Calculated properties

monoclinic Hg2SeTe in C2/m | PET-OMat-S (machine-learned potential) (remark: doubtful: it includes the strain energy of another functional's geometry) | formation energy per atom: 0.0 eV per atom
ilmenite CdSnO3 in R-3 | rSCAN | calculated Eg (direct): 1.863 eV; vs experimental value: band gap = 3.07 eV (ilmenite)
Sc2InGaO6 in R3 | r2SCAN (remark: doubtful) | directionally averaged hole effective mass (harmonic mean): 2.269 m_0
tetragonal HfAl2SrO6 in P4/mmm, external pressure of 1.5 GPa | PBE | volume change: -0.757 %
cubic NbTiLaKO6 in F-43m, ε_[111] = +0.8%, uniaxial | PBE | calculated bandgap energy: 0.0 eV
tetragonal Zn4MgO5 in I-4m2, +1% (110) biaxial strain | PBEsol | directionally averaged hole effective mass (harmonic mean): 0.559 m_0 | strain energy: 0.687 meV per atom | mean biaxial stress (tension positive): 0.930 GPa
tetragonal BST50 (BaSrTi2O6) in P4/mmm, [110], [001] shear strain component = +2.25% | PBE | mean NN distance: 2.150 Å | shortest O–X distance (X in the first shell): 1.990 Å | maximum first-shell O–neighbour separation r_max: 1.993 Å
rhombohedral In2PSb in R3m, external pressure of 2 GPa | PBE (remark: doubtful) | mean density of states in a window of roughly ±0.2 eV centred on EF: 0.057 states/eV per atom
AlB2-type CrB2 in P6/mmm, at 8 GPa | AM05 | total magnetic moment per atom: 0.1 Bohr magnetons per atom
monoclinic PbGe4Se2Te3 in Cm | PET-MAD-S 1.6 (machine-learned potential) | formation energy per atom: -0.2 eV per atom
orthorhombic zinc metasilicate (ZnSiO3) in Ibam, +1% [010] uniaxial strain, lateral dimensions fixed | LDA | directionally averaged hole effective mass (harmonic mean): 1.681 m_0
orthorhombic CuNiCo2 in Pmm2, -2.4% (001) biaxial strain | PBEsol | atomic volume: 10 Å³/atom
Zr2N2O in I4/mmm | PBE+U | calculated Eg (direct): 1.869 eV
Ni3Ag3Sn2 in Pmm2, +1.6% uniaxial strain along [001] | PBE | lattice parameter along the a axis: 4.427 Å | b-axis lattice constant: 5.660 Å | cell length c: 5.203 Å | volumetric mass density: 9.390 g/cc | mean NN distance: 2.681 Å | shortest Ni–X distance (X in the first shell): 2.627 Å
tetragonal NbTa in P4/nmm | MACE-MPA-0 (machine-learned potential) | elastic constant C11: 232.9 GPa | elastic constant C12: 149.8 GPa | elastic constant C13: 152.5 GPa | elastic constant C33: 240.0 GPa | elastic constant C44: -3.34 GPa
trigonal lithium hexafluorostannate (Li2SnF6) in P-31m, +1% [11-20] uniaxial strain, lateral dimensions fixed | HSE06 | calculated Eg (direct): 7.337 eV